crystal  symmetry  case  theory  remark  principal ¹¹⁵In hyperfine coupling constant of smallest magnitude [MHz]  A(¹¹⁵In) principal value (second largest in magnitude) [MHz]  largest-magnitude principal value of the ¹¹⁵In hyperfine tensor [MHz]
bixbyite In₂O₃  #206  Ir substitutional on In, charge +1, spin 1/2, on the In site with 6 O at a mean 2.18 Å, about Ci symmetry, nucleus: In with 6 O at 2.11 to 2.29 Å, 3.35 Å from the atom with the most spin, mean of 2 alike  hybrid DFT (HSE06)  the isotropic part lacks core polarization  143  145  166
monoclinic HfO₂  -  La–In defect pair (La_Hf–In_Hf), charge -1, spin 1/2, about C1 symmetry, nucleus: In with 6 O at 2.08 to 2.26 Å, part of the defect, 2.69 Å from the atom with the most spin  hybrid DFT (HSE06)  this charge is never the stable one; the isotropic part lacks core polarization  -73.4  -73.7  -80.3